{"formula": "initially bare cubic TaN(100), then modified (added F: 10.4 per nm²)", "case": "recoil ejection of F from the surface, kick along the outward normal to the F atom, which has 1 F-Ta bond to the surface and is outermost, 0.77 nm² cell at 0 K", "xc": "r²SCAN molecular dynamics", "remark": "not checked against measurements; r2SCAN probably overstates the slab's magnetism", "outward kinetic energy of the emitted fluorine atom far from the surface, estimated for a recoil of 6.123 eV [eV]": 0.19, "outward kinetic energy of the emitted fluorine atom far from the surface, estimated for a recoil of 8.61 eV [eV]": 2.65}
{"formula": "(100) surface of TiN, initially bare, where 1.4 N per nm² are each replaced by 3 F", "case": "recoil ejection of F from the surface, kick along the outward normal to the F atom, which has 5 F-Ti bonds to the surface and lies 2.01 Å below the highest atom, 0.71 nm² cell at 0 K", "xc": "r²SCAN molecular dynamics", "remark": "not checked against measurements", "outward kinetic energy of the emitted fluorine atom far from the surface, estimated for a recoil of 9.946 eV [eV]": 0.12, "outward kinetic energy of the emitted fluorine atom far from the surface, estimated for a recoil of 10.73 eV [eV]": 1.40, "outward kinetic energy of the emitted fluorine atom far from the surface, estimated for a recoil of 11.32 eV [eV]": 2.25, "outward kinetic energy of the emitted fluorine atom far from the surface, estimated for a recoil of 11.94 eV [eV]": 3.02}
{"formula": "p(2×2)-reconstructed Ge(100) slab (initially adsorbate-free, tilted dimers) with F added at a surface density of 12.5 nm⁻²", "case": "recoil ejection of F from the surface, kick along the outward normal to the F atom, which has 1 F-Ge bond to the surface and is outermost, 1.28 nm² cell at 0 K", "xc": "r²SCAN molecular dynamics", "remark": "not checked against measurements", "outward kinetic energy of the emitted fluorine atom far from the surface, estimated for a recoil of 5.395 eV [eV]": 0.14, "outward kinetic energy of the emitted fluorine atom far from the surface, estimated for a recoil of 7.175 eV [eV]": 2.06}